First-principles data

With PBEsol, we obtain for Zn2CaP2 (P-3m1, trigonal) (-0.75% isotropic strain within the (11-20) plane) (remark: doubtful) a mean electronic relative permittivity of 11.43 and a long-wavelength refractive index (mean over directions) of 3.380.
With PBE, we obtain for potassium fluoride (Fm-3m, cubic) a mean electronic relative permittivity of 1.965, a long-wavelength refractive index (mean over directions) of 1.402 and a birefringence (extraordinary less ordinary index) of 0.000. Experimentally, it has an electronic permittivity of 1.9 (square of refractive index) and a refractive index of 1.35 (cubic, at 589 nm).
With PBEsol, we obtain for Al3InP2As2 (Pmm2, orthorhombic) (+1.5% isotropic strain within the (010) plane) (remark: doubtful) a mean electronic relative permittivity of 9.882.
With PBEsol, we obtain for Al2Se3 (R3) (remark: doubtful) a mean electronic relative permittivity of 6.561 and a long-wavelength refractive index (mean over directions) of 2.562.